Simulation summary

formula; symmetry; functional; result
antimony(V) selenide (Sb2Se5); C2/m; SCAN+rVV10; formation energy -0.07 eV/atom
Pb4CdS2Te3; Cm; r2SCAN; volume 30.8 Å³/atom